Computed values

When thermal ALD of MoSi2 on Mo/Si-terminated tetragonal MoSi2(110) from Mo((CH3)3CN)2(N(CH3)2)2, then SiH2I2 (doses: 10 Pa for 2 s then 100 Pa for 10 s, with 5 s purges) is calculated with a mean-field microkinetic model on rev-vdW-DF2 (worse than guessing on published processes) (remark: this model missed its lab check; growth from the precursor alone may be false; the model has no sink for the precursor's carbon, so any that stays limits growth; some by-products' volatility is assumed; saturation is unsure, as dense layers rebuild the surface; no growth of MoSi2, with solid C favoured; that may be false, as this functional puts deposition too far uphill), the net growth per cycle of molybdenum at a deposition temperature of 300 °C is 0.0069 atoms/nm² and the net growth per cycle of silicon at a deposition temperature of 300 °C is 0.014 atoms/nm².

We ran a mean-field microkinetic model on rev-vdW-DF2 (worse than guessing on published processes) on Mo growth on Mo(111) by thermal ALD, half-cycle A: MoO2I2, half-cycle B: Si2H6 (doses: 10 Pa for 2 s then 100 Pa for 10 s, with 5 s purges) (remark: this model missed its lab check; a real surface may go on oxidising; no growth of Mo, with solid SiO2 favoured; that may be false, as this functional puts deposition too far uphill) and found that its net growth per cycle of molybdenum at a deposition temperature of 100 °C is 0.00 atoms/nm² and its net growth per cycle of molybdenum at a deposition temperature of 200 °C is 0.00 atoms/nm².